Simulation summary

LDA predicts that C9H3I2NO2S (space group C2/c) (remark: doubtful: it includes the strain energy of another functional's geometry) has a formation energy from the elements of -0.10 eV per atom.

WC gives BeHg3SeTe3 (space group Amm2) (remark: doubtful: it includes the strain energy of another functional's geometry) a formation energy from the elements of -0.20 eV per atom.